Simulation summary

formula & case & functional & remark & result \\
\hline
amorphous Ga-Zn oxide (Ga:Zn = 1:2) & O atom (neighbours Ga at 1.85 Å (which has 3 O), Ga at 1.92 Å (4 O), Ga at 1.94 Å (4 O); 2.56 Å from the defect) at an O vacancy (charge +1; the missing O was bonded to 1 Ga and 2 Zn; nearest metals Zn at 1.6 Å, Ga at 1.8 Å, Zn at 2.4 Å, Ga at 3.2 Å and Zn at 3.4 Å) & HSE06 on r²SCAN geometries & a learned potential made the glass; this form is never the stable one in HSE06 & l = 0 component of the spin population in the atom's PAW augmentation sphere 0.006 electrons; p-orbital spin population in the atom's PAW sphere 0.051 electrons \\
a-In–Ga–Zn–O with cation ratio In:Ga:Zn = 1:1:2 & Zn atom (neighbours O at 2.04, 2.09, 2.11, 2.12 and 2.17 Å; H at 1.75 Å; nearest metal In at 3.00 Å; 1.75 Å from the defect) at interstitial H (charge 0; as H on metal; nearest metals Zn at 1.7 Å, Zn at 2.3 Å, In at 2.7 Å, Ga at 2.7 Å and Zn at 3.0 Å) & LAK on r²SCAN geometries & a learned potential made the glass; this form is never the stable one in HSE06 & l = 0 component of the spin population in the atom's PAW augmentation sphere -0.008 electrons; p-orbital spin population in the atom's PAW sphere 0.007 electrons; net spin of d character in the atom's projector augmented-wave sphere 0.066 electrons \\
Ga$_{2}$O$_{3}$ in the amorphous phase & Ga atom (neighbours O at 1.90, 1.92, 1.95 and 2.02 Å; nearest metal Ga at 2.69 Å; 1.82 Å from the defect) with the most spin in its sphere at an O vacancy holding one H (charge 0; as H on metal; the missing O was bonded to 3 Ga; nearest metals Ga at 1.8 Å, Ga at 2.0 Å, Ga at 2.1 Å, Ga at 3.2 Å and Ga at 3.4 Å) & r²SCAN & a learned potential made the glass; this form is never the stable one in HSE06 & l = 0 component of the spin population in the atom's PAW augmentation sphere 0.104 electrons; p-orbital spin population in the atom's PAW sphere 0.096 electrons; net spin of d character in the atom's projector augmented-wave sphere 0.011 electrons \\
amorphous In-Ga-O with In:Ga = 1:2 & Ga atom (neighbours O at 1.81, 1.82 and 1.91 Å; nearest metal Ga at 3.18 Å; 1.68 Å from the defect) with the most spin in its sphere at an O vacancy (charge +1; the missing O was bonded to 2 In and 1 Ga; nearest metals Ga at 1.7 Å, In at 2.0 Å, In at 2.3 Å, Ga at 3.4 Å and Ga at 3.4 Å) & HSE06 on r²SCAN geometries & a learned potential made the glass; this form is never the stable one in HSE06 & l = 0 component of the spin population in the atom's PAW augmentation sphere 0.069 electrons; p-orbital spin population in the atom's PAW sphere 0.088 electrons; net spin of d character in the atom's projector augmented-wave sphere 0.011 electrons \\
reduced-density amorphous InGaZnO$_{4}$ (ρ = 5.53 g cm⁻³) & Zn atom (neighbours O at 1.87, 1.91 and 1.92 Å; H at 1.76 Å; nearest metal Zn at 2.81 Å; 1.76 Å from the defect) at interstitial H (charge 0; as H on metal; nearest metals Zn at 1.7 Å, Zn at 1.8 Å, Ga at 2.6 Å, Ga at 3.3 Å and Zn at 3.3 Å) & LAK on r²SCAN geometries & a learned potential made the glass; this form is never the stable one in HSE06 & l = 0 component of the spin population in the atom's PAW augmentation sphere -0.009 electrons; p-orbital spin population in the atom's PAW sphere 0.005 electrons; net spin of d character in the atom's projector augmented-wave sphere 0.058 electrons \\
amorphous In-Ga-Zn oxide (In:Ga:Zn = 1:3:6) & Ga atom (neighbours O at 1.80, 1.83, 1.86 and 1.93 Å; nearest metal Zn at 3.02 Å; 3.93 Å from the defect) at an O vacancy (charge +1; the missing O was bonded to 1 Ga and 3 Zn; nearest metals Zn at 1.7 Å, Zn at 1.7 Å, Zn at 2.5 Å, Ga at 2.8 Å and Zn at 3.1 Å) & LAK on r²SCAN geometries & a learned potential made the glass; this form is never the stable one in HSE06 & l = 0 component of the spin population in the atom's PAW augmentation sphere 0.002 electrons; p-orbital spin population in the atom's PAW sphere 0.002 electrons; net spin of d character in the atom's projector augmented-wave sphere 0.001 electrons \\
amorphous In-Ga oxide (In:Ga = 3:1) & O atom (neighbours Ga at 1.90 Å (which has 3 O), In at 2.14 Å (5 O), In at 2.23 Å (6 O), In at 2.49 Å (6 O); 2.81 Å from the defect) at an O vacancy (charge +1; the missing O was bonded to 2 In and 1 Ga; nearest metals Ga at 2.0 Å, In at 2.3 Å, In at 2.4 Å, Ga at 2.9 Å and In at 3.5 Å) & LAK on r²SCAN geometries & a learned potential made the glass; it may ionize in a larger cell; this form is never the stable one in HSE06 & l = 0 component of the spin population in the atom's PAW augmentation sphere 0.008 electrons; p-orbital spin population in the atom's PAW sphere 0.037 electrons \\
amorphous In-Ga-O with In:Ga = 1:5 & Ga atom (neighbours O at 1.87, 1.88, 1.95 and 1.97 Å; nearest metal Ga at 2.87 Å; 1.78 Å from the defect) at an O vacancy (charge +1; the missing O was bonded to 3 Ga; nearest metals Ga at 1.8 Å, Ga at 1.8 Å, Ga at 2.0 Å, Ga at 3.3 Å and Ga at 3.5 Å) & LAK on r²SCAN geometries & a learned potential made the glass; this form is never the stable one in HSE06 & l = 0 component of the spin population in the atom's PAW augmentation sphere 0.007 electrons; p-orbital spin population in the atom's PAW sphere 0.012 electrons; net spin of d character in the atom's projector augmented-wave sphere 0.007 electrons \\
amorphous In-Zn-O with In:Zn = 1:1 & O atom (neighbours Zn at 1.97 Å (which has 3 O), Zn at 1.99 Å (4 O), Zn at 2.00 Å (4 O), In at 2.34 Å (5 O); 2.97 Å from the defect) at an O vacancy (charge +1; the missing O was bonded to 1 In and 2 Zn; nearest metals Zn at 1.7 Å, Zn at 1.9 Å, In at 2.1 Å, Zn at 3.4 Å and Zn at 3.5 Å) & LAK on r²SCAN geometries & a learned potential made the glass; this form is never the stable one in HSE06 & l = 0 component of the spin population in the atom's PAW augmentation sphere 0.002 electrons; p-orbital spin population in the atom's PAW sphere 0.046 electrons \\
amorphous Ga-Zn oxide (Ga:Zn = 2:1) & Ga atom (neighbours O at 1.84, 1.89 and 1.89 Å; nearest metal Ga at 3.03 Å; 1.77 Å from the defect) with the most spin in its sphere at an O vacancy (charge +1; the missing O was bonded to 3 Ga; nearest metals Ga at 1.8 Å, Ga at 1.8 Å, Ga at 2.6 Å, Ga at 3.5 Å and Ga at 3.5 Å) & r²SCAN & a learned potential made the glass; this form is never the stable one in HSE06 & l = 0 component of the spin population in the atom's PAW augmentation sphere 0.124 electrons; p-orbital spin population in the atom's PAW sphere 0.107 electrons; net spin of d character in the atom's projector augmented-wave sphere 0.006 electrons \\
a-In–Ga–Zn–O with cation ratio In:Ga:Zn = 1:2:1 & Ga atom (neighbours O at 1.80, 1.88, 1.88 and 1.89 Å; nearest metal Ga at 2.90 Å; 2.35 Å from the defect) at an O vacancy holding two H (charge +1; as H2; the missing O was bonded to 2 In, 1 Ga and 1 Zn; nearest metals Zn at 2.3 Å, In at 2.3 Å, In at 2.5 Å, Ga at 2.5 Å and In at 3.3 Å) & r²SCAN & a learned potential made the glass; this form is never the stable one in HSE06 & l = 0 component of the spin population in the atom's PAW augmentation sphere 0.004 electrons; p-orbital spin population in the atom's PAW sphere 0.004 electrons; net spin of d character in the atom's projector augmented-wave sphere 0.003 electrons \\
amorphous In-Ga-Zn oxide (In:Ga:Zn = 2:3:1) & O atom (neighbours Ga at 1.85 Å (which has 4 O), Zn at 1.94 Å (4 O), Zn at 2.04 Å (4 O), In at 2.39 Å (4 O); 2.77 Å from the defect) at an O vacancy (charge +1; the missing O was bonded to 2 In, 1 Ga and 1 Zn; nearest metals Zn at 1.6 Å, In at 1.9 Å, In at 2.4 Å, Ga at 2.6 Å and Ga at 3.7 Å) & HSE06 on r²SCAN geometries & a learned potential made the glass; it may ionize in a larger cell; this form is never the stable one in HSE06 & l = 0 component of the spin population in the atom's PAW augmentation sphere 0.012 electrons; p-orbital spin population in the atom's PAW sphere 0.055 electrons \\
a-In–Ga–Zn–O with cation ratio In:Ga:Zn = 1:1:4 & Zn atom (neighbours O at 1.90, 1.93 and 2.01 Å; nearest metal Zn at 2.75 Å; 1.76 Å from the defect) at an O vacancy (charge +1; the missing O was bonded to 1 In and 2 Zn; nearest metals Zn at 1.8 Å, In at 1.9 Å, Zn at 1.9 Å, Zn at 2.9 Å and In at 3.0 Å) & HSE06 on r²SCAN geometries & a learned potential made the glass; this form is never the stable one in HSE06 & l = 0 component of the spin population in the atom's PAW augmentation sphere 0.022 electrons; p-orbital spin population in the atom's PAW sphere 0.040 electrons; net spin of d character in the atom's projector augmented-wave sphere 0.010 electrons \\
amorphous In-Zn-O with In:Zn = 2:1 & O atom (neighbours In at 2.19 Å (which has 6 O), Zn at 2.21 Å (4 O), In at 2.24 Å (5 O), In at 2.27 Å (6 O), In at 2.41 Å (4 O); 2.98 Å from the defect) at an O vacancy (charge +1; the missing O was bonded to 3 In and 1 Zn; nearest metals In at 1.8 Å, In at 2.2 Å, Zn at 2.2 Å, In at 2.8 Å and In at 3.6 Å) & r²SCAN & a learned potential made the glass; it may ionize in a larger cell; this form is never the stable one in HSE06 & l = 0 component of the spin population in the atom's PAW augmentation sphere 0.008 electrons; p-orbital spin population in the atom's PAW sphere 0.056 electrons \\
amorphous In-Zn-O with In:Zn = 1:5 & Zn atom (neighbours O at 1.87, 1.92 and 2.00 Å; nearest metal In at 2.81 Å; 2.88 Å from the defect) at an O vacancy holding one H (charge 0; as H on metal; the missing O was bonded to 2 In and 1 Zn; nearest metals In at 2.3 Å, Zn at 2.5 Å, Zn at 2.6 Å, In at 2.7 Å and In at 2.8 Å) & HSE06 on r²SCAN geometries & a learned potential made the glass; the structure isn't a minimum in HSE06; this form is never the stable one in HSE06 & l = 0 component of the spin population in the atom's PAW augmentation sphere 0.033 electrons; p-orbital spin population in the atom's PAW sphere 0.053 electrons; net spin of d character in the atom's projector augmented-wave sphere 0.014 electrons \\
a-In–Ga–Zn–O with cation ratio In:Ga:Zn = 1:3:2 & Ga atom (neighbours O at 1.84, 1.84 and 1.90 Å; H at 1.55 Å; nearest metal Ga at 2.81 Å; 1.55 Å from the defect) at an O vacancy holding one H (charge 0; as H on metal; the missing O was bonded to 3 Ga; nearest metals Ga at 1.7 Å, Ga at 2.0 Å, Ga at 2.1 Å, Ga at 3.4 Å and Ga at 3.6 Å) & r²SCAN & a learned potential made the glass; this form is never the stable one in HSE06 & l = 0 component of the spin population in the atom's PAW augmentation sphere 0.018 electrons; p-orbital spin population in the atom's PAW sphere 0.024 electrons; net spin of d character in the atom's projector augmented-wave sphere 0.003 electrons \\
a-In–Ga–Zn–O with cation ratio In:Ga:Zn = 3:1:2 & In atom (neighbours O at 2.07, 2.15, 2.16, 2.20 and 2.23 Å; nearest metal Zn at 3.23 Å; 4.2 Å from the defect) at interstitial H (charge 0; as H on metal; nearest metals Zn at 1.7 Å, In at 1.9 Å, In at 2.8 Å, Zn at 2.9 Å and Zn at 3.0 Å) & HSE06 on r²SCAN geometries & a learned potential made the glass; the structure isn't a minimum in HSE06; this form is never the stable one in HSE06 & l = 0 component of the spin population in the atom's PAW augmentation sphere -0.005 electrons; p-orbital spin population in the atom's PAW sphere -0.003 electrons; net spin of d character in the atom's projector augmented-wave sphere 0.002 electrons \\
a-In–Ga–Zn–O with cation ratio In:Ga:Zn = 1:4:1 & In atom (neighbours O at 2.03, 2.16 and 2.25 Å; nearest metal Ga at 2.83 Å; 2.94 Å from the defect) with the most spin in its sphere at an O vacancy holding one H (charge 0; as H on metal; the missing O was bonded to 3 Ga; nearest metals Ga at 1.8 Å, Ga at 2.0 Å, Ga at 2.3 Å, In at 2.9 Å and Zn at 3.1 Å) & r²SCAN & a learned potential made the glass; the structure isn't a minimum in HSE06; this form is never the stable one in HSE06 & l = 0 component of the spin population in the atom's PAW augmentation sphere 0.156 electrons; p-orbital spin population in the atom's PAW sphere 0.078 electrons; net spin of d character in the atom's projector augmented-wave sphere 0.003 electrons \\
a-In–Ga–Zn–O with cation ratio In:Ga:Zn = 3:1:1 & Zn atom (neighbours O at 1.92, 1.96, 2.08, 2.08 and 2.19 Å; nearest metal Zn at 2.61 Å; 3.9 Å from the defect) at interstitial H (charge 0; as H on metal; nearest metals In at 1.9 Å, Ga at 2.0 Å, Zn at 2.4 Å, In at 3.5 Å and Zn at 3.6 Å) & r²SCAN & a learned potential made the glass; the structure isn't a minimum in HSE06; this form is never the stable one in HSE06 & l = 0 component of the spin population in the atom's PAW augmentation sphere -0.005 electrons; p-orbital spin population in the atom's PAW sphere 0.001 electrons; net spin of d character in the atom's projector augmented-wave sphere 0.023 electrons \\
a-In–Ga–Zn–O with cation ratio In:Ga:Zn = 5:1:3 & In atom (neighbours O at 2.06, 2.11, 2.13, 2.14 and 2.33 Å; nearest metal In at 3.16 Å; 5.13 Å from the defect) at an O vacancy (charge +1; the missing O was bonded to 1 Ga and 2 Zn; nearest metals Ga at 1.8 Å, Zn at 2.0 Å, Zn at 2.2 Å, In at 2.9 Å and Ga at 3.4 Å) & r²SCAN & a learned potential made the glass; this form is never the stable one in HSE06 & l = 0 component of the spin population in the atom's PAW augmentation sphere 0.002 electrons; p-orbital spin population in the atom's PAW sphere 0.001 electrons; net spin of d character in the atom's projector augmented-wave sphere 0.001 electrons \\
a-In–Ga–Zn–O with cation ratio In:Ga:Zn = 10:1:1 & In atom (neighbours O at 2.11, 2.11, 2.11, 2.23, 2.26 and 2.30 Å; nearest metal Ga at 3.02 Å; 5.13 Å from the defect) at an O vacancy (charge +1; the missing O was bonded to 2 In and 1 Ga; nearest metals Ga at 2.0 Å, In at 2.3 Å, In at 2.7 Å, Zn at 3.6 Å and Ga at 3.8 Å) & r²SCAN & a learned potential made the glass; this form is never the stable one in HSE06 & l = 0 component of the spin population in the atom's PAW augmentation sphere 0.002 electrons; p-orbital spin population in the atom's PAW sphere 0.002 electrons; net spin of d character in the atom's projector augmented-wave sphere 0.001 electrons \\
amorphous In-Zn-O with In:Zn = 1:2 & O atom (neighbours Zn at 1.95 Å (which has 4 O), Zn at 2.03 Å (5 O), In at 2.11 Å (4 O), In at 2.23 Å (6 O); 3.04 Å from the defect) at an O vacancy (charge +1; the missing O was bonded to 2 In and 2 Zn; nearest metals In at 2.0 Å, Zn at 2.3 Å, Zn at 2.5 Å, In at 2.7 Å and Zn at 3.2 Å) & LAK on r²SCAN geometries & a learned potential made the glass; it may ionize in a larger cell; this form is never the stable one in HSE06 & l = 0 component of the spin population in the atom's PAW augmentation sphere 0.006 electrons; p-orbital spin population in the atom's PAW sphere 0.058 electrons \\
amorphous Ga-Zn-O with Ga:Zn = 1:5 & Ga atom (neighbours O at 1.82, 1.84, 1.88 and 1.93 Å; nearest metal Zn at 3.03 Å; 4.77 Å from the defect) at an O vacancy (charge +1; the missing O was bonded to 2 Ga and 1 Zn; nearest metals Ga at 1.8 Å, Ga at 2.0 Å, Zn at 2.6 Å, Zn at 3.0 Å and Zn at 3.4 Å) & r²SCAN & a learned potential made the glass; this form is never the stable one in HSE06 & l = 0 component of the spin population in the atom's PAW augmentation sphere 0.003 electrons; p-orbital spin population in the atom's PAW sphere 0.004 electrons; net spin of d character in the atom's projector augmented-wave sphere 0.001 electrons \\
amorphous In-Ga-Zn oxide (In:Ga:Zn = 2:1:1) & In atom (neighbours O at 2.09, 2.16, 2.17, 2.17, 2.19 and 2.59 Å; nearest metal Ga at 3.00 Å; 4.67 Å from the defect) at an O vacancy (charge +1; the missing O was bonded to 1 In, 1 Ga and 1 Zn; nearest metals Ga at 1.8 Å, In at 2.3 Å, Zn at 2.6 Å, Ga at 3.4 Å and Zn at 3.5 Å) & r²SCAN & a learned potential made the glass; it may ionize in a larger cell; this form is never the stable one in HSE06 & l = 0 component of the spin population in the atom's PAW augmentation sphere 0.003 electrons; p-orbital spin population in the atom's PAW sphere 0.001 electrons; net spin of d character in the atom's projector augmented-wave sphere 0.000 electrons \\
amorphous Ga-Zn-O with Ga:Zn = 1:1 & O atom (neighbours Ga at 1.90 Å (which has 3 O), Zn at 1.98 Å (4 O), Zn at 2.08 Å (4 O), Zn at 2.09 Å (4 O); 3.1 Å from the defect) at an O vacancy (charge +1; the missing O was bonded to 2 Ga and 2 Zn; nearest metals Ga at 1.8 Å, Ga at 1.8 Å, Zn at 2.3 Å, Zn at 2.4 Å and Zn at 3.5 Å) & r²SCAN & a learned potential made the glass; this form is never the stable one in HSE06 & l = 0 component of the spin population in the atom's PAW augmentation sphere 0.007 electrons; p-orbital spin population in the atom's PAW sphere 0.049 electrons \\
a-In–Ga–Zn–O with cation ratio In:Ga:Zn = 3:2:1 & O atom (neighbours Ga at 1.83 Å (which has 3 O), Ga at 2.10 Å (6 O), In at 2.17 Å (4 O), In at 2.36 Å (6 O); 3.2 Å from the defect) at an O vacancy (charge +1; the missing O was bonded to 1 In, 2 Ga and 1 Zn; nearest metals In at 2.0 Å, Ga at 2.0 Å, Zn at 2.5 Å, Ga at 2.5 Å and Ga at 3.5 Å) & HSE06 on r²SCAN geometries & a learned potential made the glass; this form is never the stable one in HSE06 & l = 0 component of the spin population in the atom's PAW augmentation sphere 0.004 electrons; p-orbital spin population in the atom's PAW sphere 0.060 electrons \\
amorphous In-Ga-Zn oxide (In:Ga:Zn = 2:1:3) & H atom (neighbours Zn at 1.71 Å (which has 3 O), Zn at 1.78 Å (4 O), Zn at 2.05 Å (4 O); nearest O at 2.52 and 2.60 Å) at interstitial H (charge 0; as H on metal; nearest metals Zn at 1.7 Å, Zn at 1.8 Å, Zn at 2.1 Å, Zn at 3.5 Å and Ga at 3.5 Å) & HSE06 on r²SCAN geometries & a learned potential made the glass; the structure isn't a minimum in HSE06; this form is never the stable one in HSE06 & l = 0 component of the spin population in the atom's PAW augmentation sphere 0.148 electrons \\
amorphous In-Ga oxide (In:Ga = 1:1) & In atom (neighbours O at 2.13, 2.19, 2.20 and 2.37 Å; nearest metal Ga at 3.13 Å; 2.01 Å from the defect) with the most spin in its sphere at an O vacancy (charge +1; the missing O was bonded to 2 In and 1 Ga; nearest metals In at 2.0 Å, Ga at 3.1 Å, In at 3.1 Å, Ga at 3.2 Å and Ga at 3.2 Å) & r²SCAN & a learned potential made the glass; this form is never the stable one in HSE06 & l = 0 component of the spin population in the atom's PAW augmentation sphere 0.241 electrons; p-orbital spin population in the atom's PAW sphere 0.099 electrons; net spin of d character in the atom's projector augmented-wave sphere -0.004 electrons \\